DFT-PBEsol gives Co1 Fe6 Pt1 [P4/mmm, tetragonal] (+1.5% biaxial strain in the (110) plane) a net magnetic moment of 2.26 μB per atom. DFT-PBE predicts that C7 Si6 V1 [R3m, rhombohedral] has a net magnetic moment of 0.06 μB per atom. DFT-PBEsol predicts that As1 Fe1 Li1 O4 [Pnma, orthorhombic] (on the lattice of LiFePO4) has a net magnetic moment of 0.57 μB per atom. HSEsol gives Mo1 Nb1 O5 [Amm2, orthorhombic] (at 2 GPa) a net magnetic moment of 0.10 μB per atom. DFT-PBEsol gives MnVO3 [R-3] (at 3 GPa) a net magnetic moment of 0.80 μB per atom. DFT-PBEsol predicts that DyPtBi [F-43m] (+2.4% biaxial strain in the (001) plane) has a net magnetic moment of 1.61 μB per atom. DFT (LDA) gives Co1 Li7 Mn4 O12 [C2, monoclinic] (+2% biaxial strain in the (001) plane, other dimensions held) (remark: not the ground state) a net magnetic moment of 0.57 μB per atom. DFT (LDA) gives Al1 Bi2 Fe1 O6 [Pmm2, orthorhombic] (+2% biaxial strain in the (001) plane) (remark: not the ground state) a net magnetic moment of 0.50 μB per atom.